rhombohedral Zr2PTe2 [R-3m, #166] | r²SCAN+rVV10, from the optical spectrum | intraband plasma energy ħω_p 3.62 eV
AgErTe2 [P-421m] | strained cells' stresses (PBEsol) | longitudinal elastic constant supplied to AMSET 80 GPa
NiAs-type scandium monotelluride | r2SCAN | minimum principal-axis plasma energy ħω_p,min 2.65 eV | solar-weighted absorptance of a planar surface 58 % | plasmonic quality factor −ε1/ε2 at 633 nm 0.00 | reflectance R at λ = 633 nm 25 % | visible light transmittance of a 10 nm thick film 65 %
double perovskite Cs2LiLuCl6 | r²SCAN+rVV10 | cell volume per atom 27.4 A^3/atom